{"compound": "CuI2Cl", "space_group": "P21/m", "method": "SevenNet-l3i5 (machine-learned potential)", "elastic-constant Debye temperature TD [K]": 104.8}
{"compound": "orthorhombic BaNiGe", "space_group": "Cmce", "method": "PBEsol", "elastic-constant Debye temperature TD [K]": 213.3}
{"compound": "rhombohedral MgLaPdAg", "space_group": "R3m", "method": "PBEsol", "elastic-constant Debye temperature TD [K]": 234.1}
{"compound": "monoclinic Cu3ScIn2O6", "space_group": "C2/m", "method": "r²SCAN", "elastic-constant Debye temperature TD [K]": 374.1}
{"compound": "hexagonal BeZn2STe2", "space_group": "P63mc", "method": "PBEsol", "elastic-constant Debye temperature TD [K]": 281.3}
{"compound": "monoclinic VReCoPt", "space_group": "P2/m", "method": "PBEsol", "remark": "doubtful: it relaxed to a cell whose proportions differ from the given one's by over 8%", "elastic-constant Debye temperature TD [K]": 458.3}
{"compound": "rhombohedral Zn8Se4Te3S", "space_group": "R3m", "method": "Stillinger-Weber (force field)", "elastic-constant Debye temperature TD [K]": 290.8}
{"compound": "monoclinic Sn3Si2C", "space_group": "Cm", "method": "PET-OMAD-S (machine-learned potential)", "elastic-constant Debye temperature TD [K]": 261.4}